{"compound": "Ni5As4", "space_group": "#12", "method": "DFT-r2SCAN", "calculated band gap [eV]": 0.00}
{"compound": "Rb2Ce2USe6", "space_group": "#12", "method": "r2SCAN+rVV10", "nearest neighbours (U–Se) [Å]": 2.85, "nearest neighbours (Ce–Se) [Å]": 2.97, "nearest neighbours (Rb–Se) [Å]": 3.45}
{"compound": "CaPd3Bi3", "space_group": "#12", "method": "DFT-r2SCAN", "states at the Fermi level per eV per atom of its element (Ca 3d)": 0.19, "states at the Fermi level per eV per atom of its element (Pd 4d)": 0.22, "states at the Fermi level per eV per atom of its element (Bi 6s)": 0.040, "states at the Fermi level per eV per atom of its element (Bi 6p)": 0.44}
{"compound": "tungsten bronze K2LaNb5O15", "method": "DFT-HSE06", "calculated band gap [eV]": 3.34}
{"compound": "Na2TlMnF8", "space_group": "#12", "method": "r2SCAN+U", "hole mass (along c) [m_e]": 2.7}
{"compound": "Ca2Ir2Ga3", "space_group": "#12", "method": "DFT-r2SCAN", "mean Bader basin volume (Ca) [Å³]": 14.0, "mean Bader basin volume (Ir) [Å³]": 27.0, "mean Bader basin volume (Ga) [Å³]": 18.2}
{"compound": "YZr2Pb", "space_group": "Cmcm", "method": "DFT-r2SCAN", "states at the Fermi level [per eV per atom]": 0.45}
{"compound": "LaBi3O4I4", "space_group": "#38", "method": "r2SCAN+rVV10 shifted to the HSE06 gap", "refractive index at 589 nm (along a)": 2.76, "refractive index at 589 nm (along b)": 2.75, "refractive index at 589 nm (along c)": 2.52}
{"compound": "Sc6In2B", "space_group": "Fm-3m", "method": "DFT-r2SCAN", "electrons per atom (filled shells, B 2p)": 2.8, "band centre from the Fermi level (filled shells, B 2p) [eV]": -2.03}
{"compound": "La4AuGa", "space_group": "#11", "method": "DFT-r2SCAN", "states at the Fermi level [per eV per atom]": 0.96}
{"compound": "FrPtSb", "space_group": "#14", "method": "r2SCAN+rVV10", "mean Bader charge (Fr) [e]": 0.74, "mean Bader charge (Pt) [e]": -0.87, "mean Bader charge (Sb) [e]": 0.13}
{"compound": "MgSnTeO6", "space_group": "P-31c", "method": "r2SCAN + spin-orbit coupling", "r2SCAN gap with the coupling [eV]": 2.97}